DFT results

amorphous Al2O3 with 7.2 OH/nm², reaction O-H* + Ru(C6H6)(chd) → O-Ru(C6H6)(chd·H)* (Ru(C6H6)(chd) = (benzene)(1,3-cyclohexadiene)ruthenium), 1.11 nm² periodic slab, gas held at 10 Pa by transition-state theory on HSE06-D3(BJ)//r2SCAN+rVV10 (remark: r2SCAN+rVV10 missed its lab check on sticking probabilities; a lower path may exist; one patch of a glass that a learned potential made; other bonds change too; the slab has a lower form) => log10 of the reverse rate constant in s⁻¹ (250 °C) 6.1
HfO2:Be (Pca2₁, 9.38% cation-site substitution, 4.69% of O sites vacant for charge balance), stress-free, single Hf29Be3O61 special quasirandom structure, collective polarization reversal through the Pbcm intermediate with oxygen crossing the cation planes by HSE06 on r2SCAN+rVV10 geometries (remark: not checked against measurements; the polar phase is strongly distorted; a more distorted form of the stress-free polar phase is lower; includes an atom's hop to another site) => switching barrier 148.1 meV per formula unit